First-principles data

| compound | system | method | remark | shortest edge of the pseudocubic cell [Å] | middle edge of the pseudocubic cell [Å] | longest edge of the pseudocubic cell [Å] |
|---|---|---|---|---|---|---|
| antipolar orthorhombic (Pbca) Hf0.5Zr0.5O2 with Y on 12.5% of the cation sites and compensating vacancies on 3.12% of the O sites | clamped to the polar phase's (001) plane at 0% biaxial strain, in its own lowest orientation, one quasi-random Hf14Zr14Y4O62 cell | r²SCAN | not checked against measurements | 5.090 | 5.133 | 5.273 |
| antipolar orthorhombic Pbca ZrO2 with 1.56% uncompensated O vacancies on the O sites | Zr32O63 cell, energetically most favorable orientation of this phase when held to the polar phase's (001) plane at +2% equibiaxial strain | r²SCAN | not checked against measurements | 4.962 | 5.174 | 5.390 |